harmonic transition-state theory on r2SCAN+rVV10//rev-vdW-DF2 run on Mo(CH3)(a) → Mo(a) + CH3(a) on the (321) face of molybdenum (remark: the same calculation in rev-vdW-DF2 missed its lab check on barriers; no saddle, as the path falls straight to the products) finished: lg(k_fwd/s⁻¹) at 200 °C = 11.9, lg(k_fwd/s⁻¹) at 300 °C = 12.1, lg(k_fwd/s⁻¹) at 400 °C = 12.2, common logarithm of the rate constant of the back reaction in s⁻¹ per site, at 300 °C and unit coverages = 10.3
harmonic transition-state theory on r2SCAN+rVV10//rev-vdW-DF2 run on reaction Co(CO)* → Co* + CO* on Si-terminated CoSi2(111) precovered with 2.7 Co per nm², 1.12 nm² cell (remark: the same calculation in rev-vdW-DF2 missed its lab check on clean surfaces' barriers; may include the slab's own magnetism; only an estimate, as no saddle converged) finished: lg(k_fwd/s⁻¹) at 200 °C = -0.2, lg(k_fwd/s⁻¹) at 300 °C = 2.0, lg(k_fwd/s⁻¹) at 400 °C = 3.5
harmonic transition-state theory on RPBE//rev-vdW-DF2 run on reaction ScI3* + H* → ScI2* + HI* on the Al/Sc-terminated Al3Sc(111) surface (remark: no saddle, and the path may rise further) finished: log10 of the forward reaction rate per site in s⁻¹ at unit coverages and 200 °C = -10.2, log10 of the forward reaction rate per site in s⁻¹ at unit coverages and 300 °C = -5.9, log10 of the forward reaction rate per site in s⁻¹ at unit coverages and 400 °C = -2.8
harmonic transition-state theory on rev-vdW-DF2 run on splitting of chemisorbed CH3O into adsorbed CH3 and an oxygen adatom on Si-terminated Mo3Si(110) (remark: this method missed its lab check on barriers) finished: lg(k_fwd/s⁻¹) at 200 °C = -2.8, lg(k_fwd/s⁻¹) at 300 °C = 0.0, lg(k_fwd/s⁻¹) at 400 °C = 2.0, common logarithm of the rate constant of the back reaction in s⁻¹ per site, at 300 °C and unit coverages = -6.6